[LDA] Hf2N2ClBr (R3m), nanosheet, layer count 1: formation energy per atom = -2.3 eV atom⁻¹
[GGA-PBE] In2SeS, neutral In monovacancy (next to 1 In and 3 S) in a sheet, supercell of 36 atoms: thickness between the outermost atoms = 5.320 Å, avg. 1NN radial relaxation around the defect (+ outward, − inward) = 0.122 Å, maximum displacement of a host atom from its unrelaxed position = 0.977 Å
[revPBE] Pd2Al3 (C2/m), under -1.5% of biaxial strain in the (11-20) plane: density of electronic states g(E) within roughly 0.4 eV on either side of the Fermi level = 0.250 states/eV per atom
[GGA-PBE] FeCoPtNi (Pmmm), Co-site Ag, 1 of 8 replaced: density of electronic states g(E) within roughly 0.4 eV on either side of the Fermi level = 0.750 states/eV per atom, spin polarization near EF = -48.00 %, net spin magnetic moment per cell = 43.77 Bohr magnetons, largest local spin magnetic moment μ_spin = 2.986 Bohr magnetons